Computed values

At the r²SCAN+rVV10 level, the reaction BH3(g) → BH2* + H* (dissociative adsorption; BH2 goes to the Sn atom and H to the Si atom) at the two atoms of one dimer (bare Si and bare Sn) on clean silicon (001) surface with a 2×1 reconstruction (2.36 nm² cell) shows a B-Sn distance at the transition state (a bond that the reaction forms) of 2.26 Å, a H-Si distance at the transition state (a bond that the reaction forms) of 1.52 Å, a B-H distance at the transition state (a bond that the reaction breaks) of 1.93 Å and a lower bound on the transition state's imaginary frequency of 457 cm-1.